Computed values

Task: estimate the r2SCAN+rVV10 result for the band of the antisymmetric Si-O stretch of OH bonded to Si (one mode per cell) at the reacting site before the step (O)2Hf(NEtMe)2* + H2O → (O)2Hf(NEtMe)(OH)* + HNEtMe (earlier: Hf(NEtMe)4 binds at O-H and loses NEtMe as HNEtMe, then the grafted group loses NEtMe as HNEtMe to another O-H) on a-SiO₂ (4.1 OH/nm²) (A_cell = 1.5 nm²) (remark: not checked against measurements; one small patch, and a learned potential made the glass).
Answer: infrared intensity (per cell, field normal to the surface) 15 km/mol

Task: estimate the GGA-PBEsol result for the band of the rock of NH2 bonded to Si (2 modes per cell) at the reacting site before the step N-H* + Hf(NEtMe)4 → N-Hf(NEtMe)3* + HNEtMe on 2×1-reconstructed (100) face of silicon with each row consisting of identically oriented NH₂–Si–Si–H dimers (A_cell = 1.2 nm²) (remark: not checked against measurements; rough, from few k-points).
Answer: infrared intensity (per cell, summed over both in-plane directions) 210 km/mol